formula, symmetry, system, theory, remark, "lowest principal component of the activation elastic dipole tensor, transition state minus the orientation average of the ground state (positive if the crystal expands) [eV]", "ΔP2 (ΔP1 ≤ ΔP2 ≤ ΔP3), principal values of the saddle-point elastic dipole minus the orientation-averaged ground-state dipole, positive = expansive [eV]", largest principal value of the saddle-point elastic dipole tensor relative to the orientationally averaged ground-state dipole tensor (positive for lattice expansion) [eV]
BN, F-43m, "Pt migration by the interstitial mechanism, path: the lowest for long-range travel, charge 0", HSE06 hybrid DFT, not checked against measurements, -7.1, -3.3, 2.0
rocksalt TaC, -, "F diffusing interstitially, path: the lowest for long-range travel", RPBE, not checked against measurements, 1.3, 1.3, 1.9
GaAs, -, "Sc–vacancy pair moving on the Ga sublattice, path: the lowest for long-range travel, charge -3", r2SCAN meta-GGA, a rival form or path lies close; this method missed its lab check, -5.2, 0.7, 3.9
cubic Y₂O₃, Ia3̄, "Au diffusing interstitially, path: the lowest for long-range travel, charge +1", r2SCAN meta-GGA, not checked against measurements, -5.1, 0.0, 1.4
wurtzite ZnO, P63mc, "Cd migration by the vacancy mechanism, path: the lowest for long-range travel, on Zn's site, paired with a vacancy of Zn, charge -2", r2SCAN meta-GGA, a rival form or path lies close; not checked against measurements, -4.2, 0.6, 3.5
ZrSiO4, I41/amd, "C migration by the vacancy mechanism, path: the lowest for long-range travel, on O's site, paired with a vacancy of O, charge -2", DFT (PBEsol), not checked against measurements, -25.7, -15.7, 1.7
cubic Sc2O3, Ia-3, "H migration by the interstitial mechanism, path: the lowest for long-range travel, charge -1", r2SCAN meta-GGA, a rival form or path lies close; not checked against measurements, -2.3, -0.6, 7.6
4H-SiC, P6₃mc, "Cr diffusing interstitially, path: the lowest for long-range travel within one plane, charge +1", r2SCAN meta-GGA, a change of spin could lower the barrier; the supercell may bias an open shell's anisotropy; not checked against measurements, -1.4, 5.1, 32.1